* Si: silicon with 2 C, 1 Ge and 1 H added, and 1 Si removed, in charge state −1, structure 416c01: PBEsol total energy change from the initial state -0.39 eV
* Ge: germanium with 3 O added, structure 14b928: PBEsol total energy change from the initial state 0.37 eV